Calculations on LaLuAl2O6 in P4/mmm (pressurized to 3 GPa) with HSE06 hybrid DFT yield an effective mass of electrons of 0.45 m0.
With MS2, we obtain for SbGaBr6 in R-3 an effective mass of electrons of 0.96 m0.
With rVV10, we obtain for C5H10N2Te2 in C2/c (pressurized to 6 GPa) an effective mass of electrons of 1.03 m0.
With r²SCAN-L, we obtain for H2CdF4 in C2/m an effective mass of electrons of 0.51 m0.
With MS-PBEl, we obtain for SrMnTeO6 in P312 an effective mass of electrons of 0.96 m0.
With DFT (PBEsol), we obtain for ferroelectric lithium metatantalate (shear strain of +3.38% between the [0001] and [11-20] directions) an effective mass of electrons of 0.85 m0.
With SOGGA11, we obtain for LiICl2 in P6_3/mmc an effective mass of electrons of 0.83 m0.
With HSE06 hybrid DFT, we obtain for ScTaN2O in Fmmm (remark: doubtful) an effective mass of electrons of 1.13 m0.
With r2SCAN meta-GGA, we obtain for Ca2SiS4 in P21/m an effective mass of electrons of 0.64 m0.
With OFR2, we obtain for ordered In0.2Ga0.8P0.4As0.6 in Imm2 an effective mass of electrons of 0.06 m0.
Calculations on Pb3ZnS2Se2 in P3m1 with r2SCAN meta-GGA yield an effective mass of electrons of 0.53 m0.
Calculations on KLaSn2O6 in P4/mmm with TPSS yield an effective mass of electrons of 0.21 m0.
With DFT (PBEsol), we obtain for Ga4Al3P2As5 in R3m an effective mass of electrons of 0.09 m0.
With rev-vdW-DF2, we obtain for GaSbSe in Cm (at 4 GPa) an effective mass of electrons of 0.48 m0.
Calculations on Cs3SO4H in P-43m with r2SCAN meta-GGA yield an effective mass of electrons of 0.53 m0.
With r2SCAN meta-GGA, we obtain for PbCd2SeTe2 in P3m1 (pressurized to 1 GPa) (remark: doubtful) an effective mass of electrons of 0.69 m0.
Calculations on tetrabromogermane in I-42m (pressurized to 3 GPa) with r²SCAN+D3(BJ)-ATM yield an effective mass of electrons of 0.82 m0.
Calculations on TlVF8 in Amm2 (-1% uniaxial deformation along [001]) with DFT (PBEsol) yield an effective mass of electrons of 0.50 m0.
Calculations on Ta3N5 in Cmcm (-1.5% uniaxial strain along [001]) with r2SCAN meta-GGA yield an effective mass of electrons of 0.46 m0.
Calculations on CsNbS2 in P-6m2 with r2SCAN meta-GGA (remark: doubtful) yield an effective mass of electrons of 0.74 m0.
Calculations on C30H12O4 in P-1 (at 2 GPa) with non-SCC DFTB+LJ (tight binding) (remark: doubtful) yield an effective mass of electrons of 6.41 m0.
Calculations on Cs2AuH5 in I4mm with HSE06 hybrid DFT yield an effective mass of electrons of 0.78 m0.
With DFT (PBEsol), we obtain for ordered NaIn0.5Al0.5Se2 in I-4 an effective mass of electrons of 0.22 m0.
Calculations on Al2STe2 in Imm2 with DFT (PBEsol) yield an effective mass of electrons of 0.38 m0.